{"compound": "Al2 B4 N3 P3", "space_group": "C2", "method": "PBEsol", "remark": "doubtful: the cell and its end members may not have kept one structure", "mixing enthalpy with respect to I-4m2 AlB2N3 and I-4m2 AlB2P3 [meV atom⁻¹]": 387.8}